Simulation summary

At the r2SCAN+rVV10 level, the band of the O-H stretch of hydrogen-bonded OH bonded to Si (one mode per cell) at the reacting site after the step Zr-O-H* + Hf(NMe2)4 → Zr-O-Hf(NMe2)3* + HNMe2 (earlier: ZrCl4 binds at O-H and loses Cl as HCl, then H2O replaces the grafted group's Cl with OH, releasing HCl (three times)) on α-cristobalite SiO2(101) with 4.9 single silanols per nm² (1.6 nm² cell) (remark: the product may have lower forms) shows a ⟨d⟩ of the stretching bonds of 1.050 angstrom, a Cartesian IFC between the bonded atoms in the bond direction of 18.8 eV/Å² and a hydrogen-bonded H···N separation of 1.60 angstrom. At the LAK on r2SCAN geometries level, an O atom (bonded to 4 Ga; 3.73 Å from the defect) at interstitial H (charge -1; as H on metal; nearest metals Ga at 1.7 Å, Zn at 1.7 Å, Ga at 3.0 Å, Ga at 3.1 Å and Ga at 3.2 Å) in amorphous gallium-zinc oxide (5:1 Ga:Zn) (remark: such values missed their lab check; a learned potential made the glass; usually not the lowest form at this charge; includes a lasting rearrangement of the glass) shows an oxygen-17 quadrupolar coupling C_Q of -1.99 MHz. According to HSE06, Zr at a Hf site in the (011) twin boundary of the monoclinic HfO$_{2}$ polymorph (q = 0, 1 solute atom per 1.13 nm²) (remark: not checked against measurements; the cut leaves faces that lie above the crystal's plain ones) has a Rice-Wang embrittlement energy per solute atom, signed negative for embrittlers and positive for cohesion enhancers, solute at its lowest-energy site on either fracture surface of -0.11 eV. According to PBEsol on HSE06 geometries, the complex formed by arsenic on the gallium site and hydrogen in an interstitial position in GaAs (charge 0, spin 1/2, about C3v symmetry, nucleus: Ga with 4 As at 2.44 to 2.46 Å and 1 H at 2.62 Å, 2.46 Å from the atom with the most spin, mean of 3 alike) (remark: this charge is never the stable one; the isotropic part lacks core polarization) has a Fermi contact term for ⁶⁹Ga of -17.0 MHz and an axial hyperfine coupling constant b of ⁶⁹Ga (with A∥ = a + 2b) of -0.02 MHz. According to HSE06+D3(BJ), an interstitial H defect in the near-interface region of an amorphous HfO$_{2}$/monolayer WSe$_{2}$ stack (d = 5.6 Å from interface 2 into a-HfO$_{2}$, bonding: 1 O (q = +1), 3 Hf (q = -1)) (remark: one site in one model) has a total spin moment in charge state +1 of 0.00 Bohr magnetons, a minimum bond length at the H atom (H–O bond), charge state +1 of 0.968 angstrom and an intrinsic atomic orbital charge, H atom, q = +1 of 0.35 e. According to r2SCAN, Nb_Ge-doped rutile-type GeO$_{2}$ (P42/mnm) at 4.17% Ge-site occupancy (1.5×10^21 cm^-3) (periodic neutral impurities, r2SCAN lattice of the undoped host, spin-orbit coupling neglected) (remark: not checked against measurements) has a centroid of the second-lowest majority-spin Nb d band in the conduction band, measured from the valence band maximum of 4.23 eV, a bottom of the second-lowest majority-spin niobium d level in the conduction band above the valence band edge of 4.21 eV, an upper edge of the second-lowest majority-spin Nb d resonance in the conduction band relative to the VBM of 4.27 eV, a fractional occupancy of the second-lowest Nb d-derived level in the conduction band, majority spin of 0.0 % and a share on Nb of the second-lowest majority-spin Nb d level in the conduction band of 76 %. According to LAK on r2SCAN geometries, an O atom (bonded to 3 In; 3.79 Å from the defect) at an O vacancy holding one H (charge +1; as H on metal; the missing O was bonded to 3 In; nearest metals In at 2.1 Å, In at 2.2 Å, In at 2.9 Å, In at 3.7 Å and In at 3.7 Å) in amorphous In-Ga-Zn oxide (In:Ga:Zn = 4:1:1) (remark: such values missed their lab check; a learned potential made the glass) has an oxygen-17 quadrupolar coupling C_Q of 4.99 MHz. At the HSE06-D3(BJ)//r2SCAN+rVV10 level, the ligand transfer Cl* + Hdmae → dmae* + HCl (dmae = 2-dimethylaminoethoxide), which hands dmae to a top Ni atom (originally bonded to 5 Cl) on (10$\bar{1}$4) facet of NiCl$_{2}$ (1.44 nm² supercell) (remark: r2SCAN+rVV10 missed its lab check on barriers; a higher saddle may lie on the way; a lower path may exist; the barrier may be largely the molecule's release from another site) shows an intrinsic barrier from the adsorbed state of 1.72 eV, a transition-state energy relative to the separated reactants of 0.34 eV and a reverse activation barrier relative to the adsorbed products of 0.89 eV. According to HSE06-D3(BJ), the band of the bend of OH bonded to two Zr (the 2nd highest in wavenumber of 4 such; 4 modes per cell) on hydroxylated m-ZrO$_{2}$(001) with 7.5 bridging OH/nm² (1.1 nm² surface cell) (remark: not checked against measurements) has an absolute IR intensity A per cell (E-field perpendicular to the surface) of 76 km/mol. At the r2SCAN+rVV10//rev-vdW-DF2 level, NO on the (111) surface of rhodium precovered with 3.0 CH$_{2}$CHCH$_{2}$ species per nm² (supercell area of 1.01 nm²) (remark: the same calculation in rev-vdW-DF2 missed its lab check on clean surfaces; the slab's lower magnetic state isn't used) shows a binding energy to the surface (negative if bound) of -2.85 eV and an adsorption energy relative to that on the clean surface (positive = destabilized) of -0.09 eV. At the PBEsol level, a F adatom on Mo(100) shows a d$_{TS}$(ad–Mo), shortest, lowest-barrier hop of 1.91 angstrom, an adatom height at the transition state of the easiest hop, relative to the clean surface's outermost atom of 1.85 angstrom, an atoms-in-molecules (AIM) charge at the saddle point of the minimum-barrier hop of -0.67 e and an absolute Hirshfeld spin moment of the adatom at the saddle point of the easiest hop of 0.00 Bohr magnetons. According to rev-vdW-DF2//r2SCAN+rVV10, the etch step (*Ge)GeH2F + HCl(g) → *GeH + GeH2ClF(g) (HCl breaking the last Ge-Ge back bond) on Ge(111), with one H on each top Ge atom (1.25 nm² cell) (remark: not checked against measurements) has an adsorption energy of the pre-reaction complex (negative if exothermic) of -0.31 eV, a ΣE(isolated products) − ΣE(isolated reactants) of -0.09 eV, a ΔE$_{rxn}$ from isolated reactants to adsorbed products (before desorption) of -0.29 eV and an energy required to desorb the volatile reaction product of 0.21 eV.